Q: What does r2SCAN give for SrPt2Zn5 (Immm)?
A: The minimum platinum–zinc bond distance d_min is 2.46 Å and the minimum strontium–platinum bond distance d_min is 3.24 Å.

Q: What does r2SCAN give for Sc2PdAl (P4/mmm)?
A: The minimum scandium–aluminum bond distance d_min is 2.89 Å and the minimum scandium–palladium bond distance d_min is 2.89 Å.

Task: estimate the r2SCAN+rVV10 result for AuPaBr6 (P-1).
Answer: minimum gold–bromine bond distance d_min 2.42 Å and minimum protactinium–bromine bond distance d_min 2.67 Å

Q: What does r2SCAN+rVV10 give for K3Ce3TiSe8 (R-3m)?
A: The minimum titanium–selenium bond distance d_min is 2.64 Å, the minimum cerium–selenium bond distance d_min is 2.95 Å and the minimum potassium–selenium bond distance d_min is 3.26 Å.

Task: estimate the r2SCAN result for Ca5LaIn4 (P4/mmm).
Answer: minimum calcium–indium bond distance d_min 3.29 Å and La–La nearest-neighbor distance 3.77 Å

Task: estimate the r2SCAN result for Sr2AgAuP2 (P-6m2).
Answer: minimum silver–phosphorus bond distance d_min 2.52 Å, minimum gold–phosphorus bond distance d_min 2.52 Å and minimum strontium–gold bond distance d_min 3.29 Å

Task: estimate the r2SCAN result for Ti2PdSb (P4/mmm).
Answer: minimum palladium–antimony bond distance d_min 2.86 Å and Ti–Ti nearest-neighbor distance 2.86 Å

Q: What does r2SCAN+rVV10 give for Rb2CaCeSe4 (P2/m)?
A: The minimum cerium–selenium bond distance d_min is 2.83 Å, the minimum calcium–selenium bond distance d_min is 2.97 Å and the minimum rubidium–selenium bond distance d_min is 3.37 Å.

Q: What does r2SCAN give for GdNpPO (Pmc21)?
A: The minimum gadolinium–oxygen bond distance d_min is 2.30 Å, the minimum neptunium–oxygen bond distance d_min is 2.35 Å and the minimum gadolinium–phosphorus bond distance d_min is 2.72 Å.

Task: estimate the r2SCAN result for TbTaO4 (C2/c).
Answer: minimum tantalum–oxygen bond distance d_min 1.86 Å and minimum terbium–oxygen bond distance d_min 2.31 Å

Q: What does r2SCAN give for MgNiRuSn (F-43m)?
A: The minimum magnesium–nickel bond distance d_min is 2.69 Å, the minimum magnesium–ruthenium bond distance d_min is 2.69 Å and the minimum nickel–tin bond distance d_min is 2.69 Å.

Q: What does r2SCAN give for Sc2RhCuGa4 (Amm2)?
A: The minimum copper–gallium bond distance d_min is 2.49 Å, the minimum rhodium–gallium bond distance d_min is 2.53 Å, the minimum scandium–rhodium bond distance d_min is 2.75 Å and the minimum scandium–copper bond distance d_min is 2.77 Å.

Task: estimate the r2SCAN result for Pd7Bi2Se2 (C2/m).
Answer: minimum palladium–selenium bond distance d_min 2.42 Å and minimum palladium–bismuth bond distance d_min 2.73 Å

Q: What does r2SCAN give for Rb2KAgF5 (C2/m)?
A: The minimum silver–fluorine bond distance d_min is 2.05 Å, the minimum potassium–fluorine bond distance d_min is 2.72 Å and the minimum rubidium–fluorine bond distance d_min is 2.74 Å.

Task: estimate the r2SCAN result for La2RhGe2 (C2/m).
Answer: minimum rhodium–germanium bond distance d_min 2.52 Å, minimum lanthanum–rhodium bond distance d_min 3.10 Å and minimum lanthanum–germanium bond distance d_min 3.13 Å

Q: What does r2SCAN give for Zr2PtAl3 (P63/mmc)?
A: The minimum platinum–aluminum bond distance d_min is 2.61 Å and the Zr–Zr nearest-neighbor distance is 3.06 Å.